Simulation summary

We ran r²SCAN+rVV10 on the etch step (*Ge)(*Si)GeCl2 + HCl(g) → (*Si)GeCl3 + *GeH (HCl breaking the Ge-Ge back bond; once the site has reacted with 1 Cl2) on Si0.5Ge0.5(100)-(2×1), with one Cl on each dimer atom (at the Ge that starts bonded to Cl at 2.18, Cl at 2.27, Si at 2.44 and Ge at 2.52 Å, whose 2.52 Å bond breaks, 1.22 nm² cell) (remark: includes the strain of a crowded layer; one random arrangement of the alloy) and found that its change in zero-point energy from the adsorbed reactant to the transition state is -0.02 eV, its zero-point energy difference, transition state minus isolated reactants is 0.00 eV, its ZPE(adsorbed reactant state) − ZPE(separated reactants) is 0.03 eV and its ΔZPE of reaction, from isolated reactants to product is 0.06 eV.
We ran r²SCAN+rVV10 on the etch step (*Si)2(*SiH)SiH + Cl2(g) → (*Si)2SiHCl + *SiHCl (Cl2 breaking the Si-Si dimer bond) on dimer-reconstructed Si(100)-(2×1) surface with each dimer atom capped by one H (in-plane supercell area: 1.18 nm2) and found that its ZPVE correction to the activation barrier from the adsorbed state is -0.01 eV, its zero-point contribution to the energy of the transition state above the separated reactants is 0.00 eV, its ZPE contribution to the adsorption energy of the unreacted adsorbed state is 0.01 eV and its ΔZPE of reaction (separated reactants → product) is 0.06 eV.
When the reaction O-H* + Hf(NEtMe)4 → O-Hf(NEtMe)3* + HNEtMe (first ligand exchange) on α-cristobalite SiO2(101) with 4.9 single Si-OH groups per nm² (1.63 nm² simulation cell) is calculated with r²SCAN+rVV10, the difference in zero-point energy between the transition state and the adsorbed state is -0.04 eV, the zero-point vibrational contribution to the energy of the activated complex, relative to the separated reactants is -0.04 eV and the change in the pre-reaction adsorption energy on including ZPE is 0.00 eV.